Calculations on FeSnNi6 in P4/mmm with PBEsol yield a density of states within about 0.4 eV of the Fermi level of 0.808 states/eV per atom, a spin polarisation near the Fermi level of -31.33 % and a largest spin moment on one atom of 2.840 μB.

Calculations on BaMn2Ge2 in I4/mmm (-2% biaxial strain in the (001) plane) with r²SCAN yield a net moment of 1.0 μB/atom.

Calculations on U2Rh2Sn in P4/mbm (+1.5% biaxial strain in the (001) plane) with PBEsol yield a volume of 20 Å³/atom.

Calculations on AuBGeS4 in I-4 with PET-MAD-S 1.6 (machine-learned potential) yield a bulk modulus of 66 GPa.

Calculations on Sr2Bi2O7 in C2/m with r²SCAN yield a median energy of the optical transitions of 6.088 eV.

Calculations on PtNiF2 in R-3m (+3.6% biaxial strain in the (0001) plane) with rev-vdW-DF2 yield a net moment of 0.5 μB/atom.

With rev-vdW-DF2, we obtain for B5H9 (pentaborane) in I4mm (remark: doubtful) a lattice constant a of 6.984 Å and a lattice constant c of 5.148 Å. In the lab, it shows a = 7.16, c = 5.38 Å (tetragonal).

With MS-PBEl, we obtain for NbSn2S6 in C2/m (remark: doubtful: it includes the strain energy of another functional's geometry) an energy of formation of -0.5 eV/atom.

Calculations on Sn2TiSe5Te in P3m1 with OFR2 yield a density of states within about 0.2 eV of the Fermi level of 0.232 states/eV per atom.

With r2SCAN+D3(BJ)-ATM, we obtain for C17H15PO4 in P1 (remark: doubtful: the cell isn't fully relaxed) a mean electron mass of 3.34 m_e.

Calculations on CO2 in Pbcn (at 6 GPa) with HSE06+D3 yield a longest distance from O to its first shell of neighbours of 1.159 Å and a change in volume of -27.97 %.

Calculations on Cu2HgGeS2Te2 in C2 with PBEsol yield a volume of 24 Å³/atom.

With HSEsol, we obtain for TaNb2MoC4 in Cm (+5.4% shear strain between [100] and [010]) a calculated band gap of 0.0 eV.

With vdW-DF-cx, we obtain for TaNbTe in P4mm a volume of 21 Å³/atom.

Calculations on wurtz-stannite Cu2CdSiS4 (at 2.5 GPa) with vdW-DF-C09 yield a calculated band gap of 1.4 eV. As measured, Cu2CdSiS4 (wurtz-stannite, Pmn21) at ambient pressure has a band gap of 2.45 eV (300 K, indirect).

With r2SCAN+D3(BJ), we obtain for 1T'-TaTe2 in C2/m a shortest distance from Ta to its first shell of neighbours of 2.664 Å and a longest distance from Ta to its first shell of neighbours of 2.909 Å.